Computed values

formula, space group, functional, result
IrNi4, #87, r2SCAN, magnetization M 0.76 μ_B/atom
UAg2NaCl8, #2, HSE06, calculated bandgap 1.91 eV
Rb2WO2F4, C2/m, r2SCAN, electron mass parallel to the b-axis 5.4 m_e
C6Br2F4, #14, r2SCAN + SOC, hole-band spin splitting 0.00 meV; valence-band linear Rashba/Dresselhaus spin-splitting coefficient 0.00 eV Å; spin-splitting energy ΔE (CB) 0.00 meV; CB spin-splitting coefficient α 0.00 eV Å